DFT results

compound & space group & system & method & remark & Ru–Si interatomic distance (4 closest Si neighbours) [Å] & longitudinal force constant Φ_L(Ru–Si) for the 4 Si atoms nearest to Ru [eV/Å²] \\
\hline
3C-silicon carbide & F-43m, No. 216 & substitutional Ru on the C site, neutral charge state & DFT-HSE06 & from a small supercell, whose images affect the defect strongly & 2.15 & 20.2 \\